{"compound": "TiRh2Al", "space_group": "Fm-3m", "method": "DFT-HSE06", "density of states within about 0.2 eV of the Fermi energy [states/eV per atom]": 0.527, "⟨vF⟩ [10⁵ m/s]": 3.870}